Crystal & Space group & System & Functional & Calculated width of the largest electronic gap close to E$_{F}$ [eV] & Calculated E$_{LUMO}$ − E$_{HOMO}$ [eV] & lab value \\
\hline
half-Heusler TaRuSb & - & - & DFT-PBEsol & 0.610 & 0.610 & - \\
ordered Mg$_{0.4}$Zn$_{0.6}$O & Cm & aluminum substituting for zinc (site 2 of 3), 16.7% Al & DFT-PBE & 1.688 & 0.000 & Mg0.4Zn0.6O (alloy, wurtzite, P63mc): optical gap 4.35 eV (film, 298 K, approximate, excitonic absorption edge, barrier layers, optical transmittance) \\